Calculated properties

With HSE06@PBE, we obtain for the 2H-SiC (10$\bar{1}$0) surface (H-passivated thin film, t = 10.7 Å) an ionisation energy of 5.53 eV. With DFT (PBEsol), we obtain for the CrMnTe$_2$ (10$\bar{1}$0) surface [P$\bar{3}$m1, No. 164] (film thickness 3.5 Å) a vacuum work function of 4.41 eV. Calculations on the W$_{\mathrm{Nb}}$ defect in TaNb$_2$N$_3$ [P$\bar{6}$m2, No. 187] (doped at 1 in 8, biaxially strained by +1.5% in the (0001) plane) with PET-MAD-S 1.6 (machine-learned potential) yield a substitution energy E$_{sub}$ of 2.30 eV. With r2SCAN meta-GGA, we obtain for a (010)-oriented film of IrPt (approx. thickness 8 Å, Ni instead of the outermost Ir) a magnetic moment of 0.26 μB per atom.